First-principles data

1. calcium plutonium bromide Ca₂PuBr₆ (R3̄, no. 148): r2SCAN+rVV10 conduction-band effective mass 3.00 m₀
2. LaCeGeCl₂ (P3m1, no. 156): r2SCAN+rVV10 conduction-band effective mass 0.45 m₀
3. MgMnSe2 (P-4m2): r2SCAN+rVV10 conduction-band effective mass 0.78 m₀
4. potassium plutonium titanium oxide KPuTiO₆ (P3̄1c, no. 163): r²SCAN conduction-band effective mass 39.00 m₀